{"compound": "trigonal YThHfN3", "space_group": "P3m1", "method": "DFT-r2SCAN", "rigidity modulus [GPa]": 126, "tensile modulus [GPa]": 313}
{"compound": "tetragonal Ba2SrTi2O7", "space_group": "I4/mmm", "method": "r2SCAN+rVV10", "rigidity modulus [GPa]": 70, "tensile modulus [GPa]": 180}